{"formula": "orthorhombic O₄TiV", "sg": "Cmmm, no. 65", "xc": "PBE", "distance from titanium to the furthest atom in its first coordination sphere [angstrom]": 2.021}
{"formula": "orthorhombic titanium monosilicide (TiSi)", "sg": "Cmmm, no. 65", "xc": "PBEsol", "distance from titanium to the furthest atom in its first coordination sphere [angstrom]": 2.791}
{"formula": "orthorhombic HfO₈Ti₃", "sg": "Cmmm, no. 65", "xc": "r2SCAN", "distance from titanium to the furthest atom in its first coordination sphere [angstrom]": 2.015}